{"formula": "monoclinic HfO2", "sg": "P21/c", "case": "F on O's site next to Sn on Hf's site, charge 0, spin 1/2, on the O site with 3 Hf at a mean 2.08 Å, about C1 symmetry, nucleus: O with 2 Hf at 2.04 to 2.06 Å and 1 Sn at 2.15 Å, 2.15 Å from the atom with the most spin", "xc": "DD-PBE0 on HSE06 geometries", "remark": "this charge is never the stable one", "a_iso(¹⁷O) [MHz]": -34.9, "axial component of the ¹⁷O hyperfine tensor, (A∥ − A_iso)/2 [MHz]": -8.89, "oxygen-17 quadrupole coupling constant (QCC) [MHz]": 1.39, "Voronoi spin population of the atom [electrons]": 0.057}
{"formula": "amorphous mixed oxide of indium, gallium and zinc in the atomic proportions 2:3:1", "case": "In atom (bonded to 5 O; 2.94 Å from the defect) at an O vacancy with one H 6.0 Å away (charge -1; as H on metal; the missing O was bonded to 1 In and 2 Ga; the metals nearest to the vacant site are In at 2.0 Å, Zn at 2.3 Å, Ga at 2.5 Å, Ga at 3.0 Å and In at 3.1 Å)", "xc": "LAK on r2SCAN geometries", "remark": "such values missed their lab check, which had only other elements; a learned potential made the glass; it may ionize in a larger cell; metals trap two of the electrons, and in HSE06 such forms are almost never as stable as charge +1", "¹¹⁵In nuclear quadrupole coupling constant (C_Q) [MHz]": 287}
{"formula": "(001) surface of hydroxylated monoclinic ZrO2, 7.5 bridging OH groups per nm², following adsorption of 7.5 HF per nm²", "case": "removal of one surface atom as ZrF4(g), surface area of 1.07 nm² per cell", "xc": "RPBE//r2SCAN+rVV10", "remark": "not checked against measurements; a rebuilt layer, which a real surface needn't reach; an upper bound", "energy of removal at the most favourable site found, using surface ligands where any are needed [eV]": 1.63}
{"formula": "reaction Hf(NH2)(Cp)* → Hf(Cp)* + NH2* on Hf/N-terminated HfN(100)", "xc": "RPBE//rev-vdW-DF2", "activation energy from the adsorbed reactant [eV]": 1.44}
{"formula": "non-crystalline Al2O3 layer over a non-crystalline InGa3Zn2O8 underlayer", "case": "O atom (bonded to 1 H at 1.00 Å, 1 Al at 1.74 Å and 1 In at 2.13 Å; bonded to the added H; 2.1 Å into the amorphous InGa3Zn2O8 from the interface) at N on O's site with added H (charge +6; 1.6 Å into the amorphous InGa3Zn2O8 from the interface) in a stack", "xc": "PBEsol ΔSCF on HSE06 geometries", "remark": "atoms' shifts narrowly missed their lab check; one small model of the interface; includes a wider rearrangement of the stack; an unsure alignment", "core-level shift (CLS) of O 1s from its mean binding energy inside the pristine (defect-free) amorphous InGa3Zn2O8 [eV]": 1.62, "initial-state part of ΔEB(O 1s) w.r.t. the mean EB of interior sites in amorphous InGa3Zn2O8 with the defect absent [eV]": 0.74, "O 1s CLS, screening part (ref. mean line inside defect-free a-InGa3Zn2O8) [eV]": 0.88}
{"formula": "rock-salt MgO", "case": "substitutional fluorine impurity at the oxygen site neighboring a substitutional boron impurity at the magnesium site, charge -1, spin 1/2, about Cs symmetry, nucleus: O with 1 B at 1.41 Å and 5 Mg at 2.01 to 2.42 Å, 1.41 Å from the atom with the most spin", "xc": "PBEsol on HSE06 geometries", "a_iso(¹⁷O) [MHz]": -4.83, "axial component of the ¹⁷O hyperfine tensor, (A∥ − A_iso)/2 [MHz]": -14.6, "oxygen-17 quadrupole coupling constant (QCC) [MHz]": 2.99, "Voronoi spin population of the atom [electrons]": 0.084}
{"formula": "Be-doped polar orthorhombic Hf0.5Zr0.5O2 (Pca2₁) with Be on 3.12% of cation sites and charge-compensating vacancies on 1.56% of O sites", "case": "film orientation (001), biaxial strain +2%, one Zr16Hf15BeO63 SQS, switching path: uniform, via Pbcm, oxygen through the cation planes", "xc": "r²SCAN", "remark": "the same calculation in r2SCAN+rVV10 missed its lab check; real films switch at far lower fields", "ideal coercive field from the steepest point of the switching energy profile, forward [MV/cm]": 15.4, "intrinsic Ec from the steepest slope of the path (backward) [MV/cm]": 15.0}
{"formula": "θ-Al2O3", "sg": "C2/m", "case": "aluminum vacancy neighboring a substitutional nitrogen impurity at the oxygen site, charge 0, spin 1, on the Al site with 4 O at a mean 1.77 Å and the O site with 3 Al at a mean 1.83 Å, about Cs symmetry, nucleus: O with 1 N at 1.27 Å and 2 Al at 1.94 to 1.95 Å, 1.27 Å from the atom with the most spin", "xc": "HSE", "smallest-magnitude principal value of the ¹⁷O hyperfine tensor [MHz]": 4.44, "principal component of A(¹⁷O) with the second-largest magnitude [MHz]": -36.2, "principal component of A(¹⁷O) with the largest absolute value [MHz]": -51.3, "core-polarisation term of the isotropic ¹⁷O HFCC [MHz]": 24.8}
{"formula": "α-quartz SiO2(10-10) with 7.6 vicinal silanols per nm², after adsorbing 4.6 HCl per nm²", "case": "surface area of 1.31 nm² per cell", "xc": "HSE06//r2SCAN+rVV10", "valence band edge of the top half of the slab, referenced to the vacuum level [eV]": -9.16, "lowest unoccupied state in the upper half of the slab, referenced to the vacuum level [eV]": -1.59}
{"formula": "amorphous mixed oxide of indium, gallium and zinc in the atomic proportions 1:2:1", "case": "Zn atom (bonded to 4 O at 1.96 to 2.13 Å), melt-quench model no. 8, without defects", "xc": "HSE06 on r2SCAN geometries", "remark": "such values missed their lab check; a learned potential made the glass", "zinc-67 quadrupolar coupling C_Q [MHz]": 40.5}
{"formula": "a-InGaZnO4 surface at a coverage of 6.9 OH/nm²", "case": "band of the Si-H stretch of SiH2 bonded to N and O (the lower in wavenumber of 2 such; one mode per cell) at the reacting site before the step O-H* + O-SiH2(NHtBu)* → (O)2SiH2* + tBuNH2 (earlier: SiH2(NHtBu)2 binds at O-H and loses NHtBu as tBuNH2), in-plane cell area of 1.2 nm²", "xc": "r2SCAN+rVV10", "remark": "one small patch, and a learned potential made the glass", "mean bond distance of the stretching bonds [Å]": 1.493, "Cartesian IFC between the bonded atoms in the bond direction [eV/Å²]": 15.3}
{"formula": "amorphous mixed oxide of indium, gallium and zinc in the atomic proportions 3:1:1", "case": "O atom (bonded to 1 In, 1 Ga and 1 Zn at 1.82 to 2.21 Å), melt-quench model no. 7, without defects", "xc": "HSE06 on r2SCAN geometries", "remark": "such values missed their lab check; a learned potential made the glass", "¹⁷O quadrupolar coupling constant C_Q [MHz]": -4.70}
{"formula": "Pt(111) (clean surface)", "case": "ordered monolayer of the thiol C10H5F17S (R-SH → RS* + ½ H2, R = 1H,1H,2H,2H-perfluorodecyl), areal density 3.75 nm⁻², 1-molecule supercell", "xc": "rev-vdW-DF2", "remark": "not checked against measurements", "reaction energy per molecule relative to the uncoated surface and gas-phase molecules (negative = favorable) [eV]": -2.14, "reaction energy per unit area relative to the uncoated surface and gas-phase molecules (negative = favorable) [eV/nm²]": -8.0, "substrate work function before coating [eV]": 5.97}
{"formula": "Rh(111)/Pca2_1-Hf0.5Zr0.5O2(111)/Rh(111) junction in short circuit", "case": "6 cation planes thick, ordered alloy, fcc Rh strained to fit the film, abrupt single-domain model, polarization counted from cubic fluorite, with 1 O added for each outermost cation at its top interface, polarized toward the top interface", "xc": "RPBE on r2SCAN+rVV10 geometries", "remark": "not checked against measurements; includes any change in the interface's reconstruction", "O insertion energy at the stoichiometric interface (μO from O2 at 0 K, no correction applied) [eV per O added]": -1.40}
{"formula": "MgZnO2 (Pmc21) with 6.25% of the Zn sites occupied by Hf (1.3×10²¹ cm⁻³)", "case": "neutral dopants arranged periodically in an ordered alloy, fixed undoped r2SCAN cell, without spin-orbit interaction", "xc": "HSE06 on r2SCAN geometries", "remark": "not checked against measurements", "calculated average in-gap impurity band energy relative to the VBM [eV]": 3.52, "calculated energy of the in-gap impurity band bottom with respect to the valence band edge [eV]": 3.12, "calculated upper edge of the in-gap impurity band relative to the VBM [eV]": 3.62, "fractional occupation of the impurity band in the band gap [%]": 100, "Hf-projected weight of the in-gap impurity band [%]": 3, "in-gap IB weight on the NN atoms of Hf [%]": 2}
{"formula": "carbon vacancy close to the interface between a SiO2 overlayer and 4H-SiC(11-20)", "case": "in 4H-SiC, d = 0.7 Å from interface 1, site CN = 4 (Si)", "xc": "HSE", "remark": "one site in one model", "net spin moment, q = +1 [μ_B]": 1, "smallest Si-Si interatomic distance across the vacant site (charge state +1) [Å]": 2.30, "Hirshfeld spin moment of the Si atom carrying the most spin, charge state +1 [μ_B]": 0.59}
{"formula": "F⁻ attack on a Sn(OH)3-OSn(OH)3 cluster representing SnO2 with Sn–O bond rupture in aqueous medium", "case": "2 addl. explicit H2O, 1 M etchant, alt. path (not lowest found), ligand association at the metal first", "xc": "LC-ωPBE-D3(BJ)/SMD//B3LYP-D4", "remark": "this method missed its lab check; the metal has fewer neighbors than in many solids, so may react far more easily than its film; the metal may hold too few waters; ωB97M-V's barriers on metals are below measured ones; forms with a further bridge, which can be much lower, were left out", "overall free-energy barrier ΔG‡ (25 °C, largest climb from the reactants or any earlier minimum) [kJ/mol]": 43.5}
{"formula": "gas-phase dissociative ionization e⁻ + ScCl3(NMe3) → ScCl3 + NMe3⁺ + 2 e⁻", "xc": "r2SCAN-D4//ωB97X-D3(BJ)", "remark": "not checked against measurements", "thermochemical threshold at 0 K [eV]": 9.27}
{"formula": "bilayer of GaSe-type Ga2SeTe (Te-Ga-Ga-Se from the bottom) on ZrSe2 with its upper layer shifted 5/12 of the cell's long diagonal from AbC CaaC stacking", "case": "letters read from the bottom, capitals for anions, all layers strained to one lattice, AbC AbbA stacking at 1/3", "xc": "r2SCAN+rVV10", "remark": "not checked against measurements; rough, as the gap is nearly or fully closed", "energy relative to AbC AbbA stacking [meV per unit cell]": 10.57, "d_int (distance between the layers' facing atomic planes) [Å]": 3.379, "electrostatic potential jump from the vacuum below to the vacuum above [mV]": -198.4}
{"formula": "P42/nmc tetragonal Hf0.5Zr0.5O2 containing 3.12% lanthanum and 3.12% phosphorus on the metal sites", "case": "fully relaxed, single Hf15Zr15LaPO64 SQS", "xc": "HSE", "remark": "not checked against measurements; the tetragonal cell is distorted, and is tetragonal only on average", "mean electronic dielectric constant": 4.50}
{"formula": "the aqueous cleavage of the Si-Ge bond of Si(GeH3)(OH)2-GeH3 (a cluster model of SiGe) by HF with HCl", "case": "3 further explicit waters, etchant at 1 mol/L, its parts already together, associative path", "xc": "PBE0-D3(BJ)/SMD//B3LYP-D4", "remark": "this method missed its lab check", "relative Gibbs energy of TS1 (Si-F bond forming and H transfer, 25 °C, separated reactants taken as zero) [kJ/mol]": 56.0, "G_rel of the 1st intermediate (adduct, T = 25 °C, referenced to separated reactants) [kJ/mol]": 24.7, "G(INT2, adduct) − G(separated reactants) at 25 °C [kJ/mol]": 59.0, "relative Gibbs energy of TS3 (Si-Ge scission, 25 °C, separated reactants = 0) [kJ/mol]": 78.0, "relative free energy ΔG of the bond-cleaved intermediate Int3 bearing a new group on the centre at 25 °C (separated reactants taken as zero) [kJ/mol]": 60.4}
{"formula": "Si dangling bond bonded to two Si atoms and one Ge atom near the SiO2/strained Si0.75Ge0.25(110) interface, Si0.75Ge0.25 at the in-plane lattice constant of Si", "case": "0.8 Å into the Si0.75Ge0.25 from interface 2, total charge 0, reaction: Si• + HF → Si-F + H", "xc": "RPBE + transition-state theory with a kT/h prefactor", "remark": "one path at one site in one model; the released atom ends up bonded, not free; not checked against measurements", "common logarithm of the forward rate coefficient in s⁻¹, with zero-point correction, at 125 °C": -0.4, "common logarithm of the forward rate coefficient in s⁻¹, with zero-point correction, at 400 °C": 5.3, "log10 of the backward rate constant in s⁻¹, including ZPE correction, at 125 °C": -0.2, "log10 of the backward rate constant in s⁻¹, including ZPE correction, at 400 °C": 5.4}
{"formula": "ScAl3", "sg": "Pm-3m", "case": "L12 structure, tension along [111] at a constant negative pressure of −2 GPa, other stresses relaxed, stress and strain taken relative to the hydrostatic state", "xc": "r²SCAN", "transverse strain along [1-10] at 1% tensile strain [%]": -0.1, "transverse strain along [1-10] at 2.5% tensile strain [%]": -0.3, "transverse strain along [1-10] at 5% tensile strain [%]": -0.6, "transverse strain along [1-10] at 7.5% tensile strain [%]": -0.9, "transverse strain along [1-10] at 10% tensile strain [%]": -1.1, "transverse strain along [1-10] at 12.5% tensile strain [%]": -1.2}
{"formula": "clean Si(001)-2×1 covered by a two-atomic-layer Ge overlayer", "case": "neutral N atom on Si's site, A = 2.36 nm² per surface cell", "xc": "r2SCAN+rVV10", "average length of the N–host bonds in the ninth atomic layer [Å]": 1.84}